{"formula": "Sn4SSe2Te", "sg": "No. 160", "xc": "HSE06", "CBM effective mass [mₑ]": 0.19}
{"formula": "CaLa2Cd3", "sg": "P4/mmm", "case": "on the lattice of CaLa2Zn3", "xc": "HISS", "near-Fermi-level density of states (DOS, window half-width ≈ 0.2 eV) [states/eV per atom]": 0.714}
{"formula": "Zn3SSeTe", "sg": "Cm", "xc": "HSE06", "computed Eg (direct) [eV]": 2.055}
{"formula": "Ti3NbZn2", "sg": "No. 123", "xc": "r2SCAN", "near-Fermi-level density of states (DOS, window half-width ≈ 0.2 eV) [states/eV per atom]": 1.077, "elastic stiffness coefficient c11 [GPa]": 135.8, "elastic stiffness coefficient c12 [GPa]": 143.0, "elastic stiffness coefficient c13 [GPa]": 104.1, "elastic stiffness coefficient c33 [GPa]": 139.2, "elastic stiffness coefficient c44 [GPa]": 67.68}